Calculated properties

reaction Sc(cyclo[CCHCHCHCH])* → Sc* + cyclo[CCHCHCHCH]* on Al/Sc-terminated Al3Sc(111) precovered with 10.3 N per nm², simulation cell of 1.16 nm² in the surface plane / r2SCAN+rVV10//rev-vdW-DF2 (remark: the same calculation in rev-vdW-DF2 missed its lab check on clean surfaces' barriers; the barrier may be far too high, as the path may not begin at the reactant's lowest pose; the saddle has no imaginary mode on a rigid slab; the surface itself rearranges; the layer rearranges into a higher form than its reference, and a lower one may exist; may include a further rebuilding of the surface) / change in apparent activation energy relative to the clean surface, both measured from the gas phase: -2.63 eV
the gas-phase reaction Ag(hfac)(NH3) → Ag(hfac) + NH3, hfac: hexafluoroacetylacetonato / r2SCAN-D4//PBE0-D3(BJ) (remark: not checked against measurements) / bond strength as the dissociation enthalpy at T = 298 K: 115.3 kJ mol⁻¹
the reaction SiH2Cl* → SiHCl* + H* on Si-terminated PtSi(011) (axes b < a < c) / RPBE//rev-vdW-DF2 (remark: not checked against measurements) / reaction energy for separately adsorbed reactants and products: -0.17 eV
Si-N cleavage reaction in the SiN_x wet etch by aqueous HF (model cluster Si(NH2)2F-NHSiH3), plus 6 explicit H2O, etchant conc. 1 M, proceeding associatively / ωB97M-V/C-PCM//B3LYP-D4 (remark: this method missed its lab check; in ωB97M-V/SMD it lies below a neighboring minimum, so is no barrier from that side) / G_rel of the 3rd TS (H transfer, T = 25 °C, zero at separated reactants): -0.6 kJ mol⁻¹ / fourth transition-state free energy with respect to infinitely separated reactants (2 hydrogen transfers, 25 °C): -17.7 kJ mol⁻¹
gas-phase ligand-exchange reaction MoCl4 + SiH2I2 → MoCl3I + SiH2ClI / ωB97X-D3(BJ) / ΔS‡(298 K, 1 bar) from separated reactants on the triplet surface: -175.0 J/(mol K) / zero-point correction to the triplet barrier height measured from the separated reactants: 3.5 kJ mol⁻¹
face-centered cubic elemental rhodium, diffusion of the Ru_Rh-V_Rh complex, path: the lowest for long-range travel / RPBE / activation barrier for hopping: 2.05 eV
amorphous form of InGaZnO4, O atom (neighbours Ga at 1.82 Å (which has 4 O), In at 2.10 Å (4 O), In at 2.11 Å (6 O)), pristine, quenched model 7 / r2SCAN ΔSCF (remark: not checked against measurements; a learned potential made the glass) / O 1s core-level binding energy shift relative to the O average in the defect-free film: -0.29 eV
diamond-cubic germanium (space group Fd-3m), substitutional niobium dopant (NbGe), at the chemical-potential limit giving the lowest formation energy, Δμ(Nb) = -0.98 eV, Δμ(Ge) = 0 eV (elemental references) / r2SCAN with HSE06 band edges (remark: an unsure finite-size correction; the defect may not keep this charge in a larger cell; not checked against measurements) / E_form at the VBM (q = -3): 6.36 eV
vacancy-compensated Mn-doped Pca2₁ ZrO2, Mn on 9.38% of cation sites and vacancies on 4.69% of O sites, zero stress, one Zr29Mn3O61 SQS supercell, coherent switching path through the t-phase / r2SCAN+rVV10 (remark: this method missed its lab check; a more distorted form of the stress-free polar phase is lower; probably an upper bound; an electronic state is unsure; the tetragonal structure is no minimum here, so the path may pass by others; real films switch at far lower fields) / forward intrinsic coercive field (maximum-slope estimate from the switching path): 5.0 MV/cm / intrinsic Ec from the steepest slope of the path (backward): 4.0 MV/cm
amorphous form of Ga2O3, O atom (of those within 4 Å) whose 1s level changes most at an O vacancy holding two H (charge 0) / HSE06 on r2SCAN geometries (remark: such values missed their lab check; a learned potential made the glass) / average magnitude of C_Q = e²qQ/h for ¹⁷O across 4 sites: 5.94 MHz / smallest absolute ¹⁷O NQCC (C_Q) of 4 oxygen sites: 5.26 MHz / greatest magnitude of C_Q = e²qQ/h for ¹⁷O among 4 sites: 6.67 MHz / 1σ scatter of absolute ¹⁷O C_Q values over 4 sites: 0.60 MHz
Si(001) 2×1 surface without co-adsorbates, reaction BH* → B* + H* (decomposition of an adsorbed fragment; the group's H moves to a surface Si atom that is bonded to its site) bridging neighbouring atoms of two dimers in one row (Si and Si), 2.36 nm² slab cell / transition-state theory on r2SCAN+rVV10 (remark: this method missed its lab check on barriers; a higher saddle may lie on the way; a spin crossing wasn't calculated; a state with two lone dangling bonds may have a lower, spin-polarized form; its electronic state is in doubt; the surface rearranged as it relaxed) / lg(k/s⁻¹) at 400 °C: -0.8 / lg(k/s⁻¹) at 600 °C: 2.6 / lg(k/s⁻¹) at 800 °C: 4.7 / lg(k/s⁻¹) at 1000 °C: 6.2
free-standing Hf0.5Zr0.5O2 slab (parent phase: polar orthorhombic Pca21, orientation: (100), cation layers: 6), polar axis c, Hf and Zr in alternate planes, 1×2 cell, bare, doped with 1 La for Hf and 1 interstitial H per 51 Å² cell, dopants in the middle layers / LDA on r2SCAN+rVV10 geometries (remark: not checked against measurements) / solution energy E_sol referenced to h-La2O3, H2O and m-HfO2: 0.232 eV per La